RhSn2 (I4/mcm), As substituting for Sn, 25% As; HSE06; DOS within ~0.4 eV of E_F 0.360 states/eV per atom
ScPdIn5 (P4/mmm); LDA; DOS within ~0.4 eV of E_F 0.422 states/eV per atom
ordered Ti0.5Hf0.5Pd3 (P4/mmm); vdW-DF2; DOS within ~0.4 eV of E_F 0.796 states/eV per atom
RhCo3Ag2 (P1); HSE06; DOS within ~0.4 eV of E_F 0.359 states/eV per atom; spin polarisation in the vicinity of the Fermi level -30.28 %; largest atomic spin magnetic moment 2.258 μ_B
B11 TiAg, Cu(Ag) defect, 1 in 16; HSE06; DOS within ~0.4 eV of E_F 0.317 states/eV per atom
Co3Ag2Cu3 (Cm), neutral Cu-on-Co antisite (next to 2 Ag, 4 Co and 6 Cu), 24-atom cell; r²SCAN; DOS within ~0.4 eV of E_F 0.505 states/eV per atom; spin polarisation in the vicinity of the Fermi level -47.02 %; net spin magnetic moment per cell 15.05 μ_B; largest atomic spin magnetic moment 2.006 μ_B
TiNi2Al3 (P4/mmm); HSE06; DOS within ~0.4 eV of E_F 0.378 states/eV per atom
Sr2CoAuN (P4/mmm), Au(Sr)^{×} defect, 30-atom cell; r²SCAN; DOS within ~0.4 eV of E_F 0.427 states/eV per atom
La2AuAl7 (P4mm), Si(Al) defect (site 2 of 5), 1 in 28; HSE06; DOS within ~0.4 eV of E_F 0.333 states/eV per atom
ZrNbB2 (C2); HSE06; DOS within ~0.4 eV of E_F 0.285 states/eV per atom
V2Co2Au (P4/mbm), Co(Au)^{×} defect, 30-atom cell; r2SCAN+rVV10 (remark: doubtful: the cells may be in different spin or electronic states, so their differences needn't come from the stated change); DOS within ~0.4 eV of E_F 0.810 states/eV per atom; spin polarisation in the vicinity of the Fermi level -0.13 %; net spin magnetic moment per cell 0.911 μ_B; largest atomic spin magnetic moment 1.766 μ_B
PdAl (P2_13); PBEsol; DOS within ~0.4 eV of E_F 0.284 states/eV per atom
HfCoSi (P4/nmm), Ni(Co) defect, 1 in 8; TM; DOS within ~0.4 eV of E_F 0.623 states/eV per atom
Yb5Au3 (I4/mcm), Au(i)^{×} defect, 32-atom cell; HSE06; DOS within ~0.4 eV of E_F 0.442 states/eV per atom
Al3N2As (P3m1), Va(N)^{×} defect (site 1 of 4), 48-atom cell; r2SCAN+SOC; DOS within ~0.4 eV of E_F 0.126 states/eV per atom
Y2HfPt3Si4 (P-4m2), Va(Pt)^{×} defect (8-fold site), 30-atom cell; r2SCAN+SOC; DOS within ~0.4 eV of E_F 0.340 states/eV per atom
Zr4InSiC2 (P-6m2), C(i)^{×} defect, 32-atom cell; r²SCAN; DOS within ~0.4 eV of E_F 0.328 states/eV per atom
gamma-TiAl (P4/mmm), Cr substituting for Al, 1 in 16; r²SCAN; DOS within ~0.4 eV of E_F 0.821 states/eV per atom
ScMoB2 (Amm2), Va(B)^{×} defect (8-fold site), 28-atom cell; vdW-DF3-opt1; DOS within ~0.4 eV of E_F 0.490 states/eV per atom
SrCuGe (P-6m2), Fe(Cu) defect, 1 in 8; LDA (remark: doubtful); DOS within ~0.4 eV of E_F 0.622 states/eV per atom
V2GaC (P63/mmc); r2SCAN+rVV10; DOS within ~0.4 eV of E_F 0.555 states/eV per atom
Ni2AuGa (P4/mmm), Zn(Ga) defect, 1 in 8; PBEsol (remark: doubtful: the average over energy may be far from the value at the Fermi level itself, and can even change the other way); DOS within ~0.4 eV of E_F 0.747 states/eV per atom
CuO (P4_2/mmc); HSEsol; DOS within ~0.4 eV of E_F 0.380 states/eV per atom
Ba3Mg2Cd2Au4 (Imm2); v2-sregTM; DOS within ~0.4 eV of E_F 0.543 states/eV per atom